Task: estimate the DFT (LDA) result for rhombohedral Pb4S4SeZn (R3m).
Answer: volume 29.8 Å³ per atom

Task: estimate the PET-MAD-S 1.6 (machine-learned potential) result for CdZnSSe (R3m).
Answer: volume 24.0 Å³ per atom

Task: estimate the DFT (r2SCAN) result for monoclinic BGaInSb3 (Cm).
Answer: volume 26.7 Å³ per atom

Q: What does PBEsol+DMFT give for orthorhombic Co2HfZnZr (Imm2)?
A: The theoretical band gap is 0.00 eV.

Q: What does AK13 give for Na3CrH6 (R-3)?
A: The largest spin moment on one atom is 3.048 μB.

Q: What does DFT (PBEsol) give for rhombohedral Mo3N4Zr3 (R32)?
A: The elastic constant C33 is 400.5 GPa, the elastic constant C44 is 134.1 GPa, the Poisson's ratio (Hill average) is 0.297, the longitudinal speed of sound in a polycrystal is 7.243 km/s, the transverse speed of sound in a polycrystal is 3.893 km/s and the elastic Debye temperature is 558.5 K.

Q: What does hybrid DFT (HSE06) give for MgSc2Cu (P4/mmm)?
A: The theoretical band gap is 0.00 eV.

Task: estimate the SevenNet-l3i5 (machine-learned potential) result for monoclinic AlN2Sc (C2/m) (+1.5% biaxial strain in the (100) plane).
Answer: energy relative to the unstrained cell 6.627 meV/atom and mean in-plane stress, positive in tension 6.771 GPa

Task: estimate the DFT (r2SCAN) result for tetragonal AuTa (P4/nmm) (-2.4% uniaxial strain along [100]).
Answer: lattice constant c 8.606 Å, density 17.98 g/cm³, mean distance to the nearest neighbour 2.807 Å, shortest distance from Au to its first shell of neighbours 2.807 Å, longest distance from Au to its first shell of neighbours 3.009 Å and mean transverse strain 0.808 %

Task: estimate the hybrid DFT (HSE06) result for Sc2Pb (P63/mmc) (remark: without LO-TO splitting).
Answer: top optical phonon 222 cm⁻¹

Q: What does DFT (PBEsol) give for Mg2Hg3Zn3Te8 (P3m1)?
A: The volume is 31.7 Å³ per atom.

Task: estimate the DFT (PBEsol) result for tetragonal CInScTi2 (P4/mmm).
Answer: bulk modulus 138 GPa

Q: What does hybrid DFT (HSE06) give for trigonal AgAuCl6 (P312)?
A: The theoretical band gap is 0.81 eV.

Task: estimate the HSEsol result for monoclinic AgO3Se (P2_1/m) (remark: doubtful).
Answer: hole mass (harmonic mean over directions) 2.503 m_e

Task: estimate the DD-r²SCANH result for orthorhombic O2Sr (Immm) (at 2.5 GPa).
Answer: theoretical smallest direct gap 6.164 eV

Task: estimate the HSE12 result for trigonal As2LaZn2 (P-3m1).
Answer: volume 22.1 Å³ per atom

Q: What does BEEF-vdW give for trigonal Al2Si (P-3m1) (remark: without LO-TO splitting)?
A: The top optical phonon is 315 cm⁻¹.

Task: estimate the hybrid DFT (HSE06) result for SrCu2SiAs (I4mm).
Answer: lowest optical phonon at the zone centre (negative if imaginary) 75.18 cm⁻¹

Task: estimate the DFT (PBEsol) result for Ta5Fe (P4/mmm) (+2.4% biaxial strain in the (100) plane).
Answer: net moment 0.07 μB per atom

Q: What does PET-OMat-S (machine-learned potential) give for cubic CuIr2Ta (Fm-3m) (remark: without LO-TO splitting)?
A: The top optical phonon is 186 cm⁻¹.

Q: What does PET-OMat-S (machine-learned potential) give for orthorhombic IrMoRuW (Pmmm)?
A: The volume is 15.0 Å³ per atom.

Task: estimate the GFN1-xTB (tight binding) result for orthorhombic GeSi (Pmm2).
Answer: volume 23.2 Å³ per atom

Q: What does hybrid DFT (HSE06) give for monoclinic MgSe4Zn3 (Pm) (on the lattice of MgZn3S4)?
A: The theoretical band gap is 3.25 eV.

Q: What does SevenNet-l3i5 (machine-learned potential) give for rhombohedral AuLaO3 (R-3c)?
A: The energy of formation is -1.63 eV per atom.